PBEsol run on Ti2MnRh2CuGa2 in P-4m2, Mn_Rh⁰ (8-fold site), supercell of 32 atoms finished: near-Fermi-level density of states (DOS, window half-width ≈ 0.4 eV) = 0.490 states/eV per atom
HSE06 run on Ta3Nb5N8 in P-6m2, Mo_Ta (site 1 of 2), dopant: Mo, 11.1% finished: near-Fermi-level density of states (DOS, window half-width ≈ 0.4 eV) = 0.106 states/eV per atom
OFR2 run on Sn5Ge7 in P3, P_Ge (next to 1 Ge and 3 Sn), on 1 of 21 sublattice sites finished: near-Fermi-level density of states (DOS, window half-width ≈ 0.4 eV) = 0.194 states/eV per atom
r2SCAN-L run on α-Pt2Si, Zn_Pt, dopant: Zn, 6.25% finished: near-Fermi-level density of states (DOS, window half-width ≈ 0.4 eV) = 0.327 states/eV per atom
r2SCAN run on ScPtGa in Pnma, Ti_Sc, on 1 of 8 sublattice sites finished: near-Fermi-level density of states (DOS, window half-width ≈ 0.4 eV) = 0.464 states/eV per atom
LDA run on NbVSe4 in C2/m finished: near-Fermi-level density of states (DOS, window half-width ≈ 0.4 eV) = 0.593 states/eV per atom, degree of spin polarisation around EF = -8.99 %, largest local spin magnetic moment μ_spin = 1.125 Bohr magnetons
HSE06 run on Hf2RuAl3 in R-3m finished: near-Fermi-level density of states (DOS, window half-width ≈ 0.4 eV) = 0.544 states/eV per atom
SCAN+rVV10 run on HfZr2Ti5N4 in Pmm2, Nb_Ti (site 4 of 4), on 1 of 15 sublattice sites finished: near-Fermi-level density of states (DOS, window half-width ≈ 0.4 eV) = 0.479 states/eV per atom